Simulation summary

[r²SCAN+SOC + Boltzmann transport with a constant relaxation time] HfPV (space group Pnma), r2SCAN-relaxed structure, b < a < c (remark: the same calculation in r2SCAN missed its lab check on Hall coefficients for a constant mean free path; a component's sign depends on the scattering that is assumed): ordinary R_H at 295 K (H ∥ a, low-field limit, negative if electron-like) = 1.64 ×10⁻¹⁰ m³/C, ordinary R_H (B ∥ b, B → 0, 295 K) = -4.67 ×10⁻¹⁰ m³/C, low-field ordinary R_H (295 K, H ∥ c) = -4.46 ×10⁻¹⁰ m³/C, directionally averaged low-field Hall coefficient R_0 at T = 295 K = -2.49 ×10⁻¹⁰ m³/C
[r²SCAN + Boltzmann transport with a constant relaxation time] LaNiSn (space group Pnma), r2SCAN structure, axes b < c < a (remark: this method missed its lab check on Hall coefficients for a constant mean free path): ordinary R_H at 295 K (H ∥ a, low-field limit, negative if electron-like) = 6.83 ×10⁻¹⁰ m³/C, ordinary R_H (B ∥ b, B → 0, 295 K) = 3.56 ×10⁻¹⁰ m³/C, low-field ordinary R_H (295 K, H ∥ c) = 1.72 ×10⁻¹⁰ m³/C, directionally averaged low-field Hall coefficient R_0 at T = 295 K = 4.04 ×10⁻¹⁰ m³/C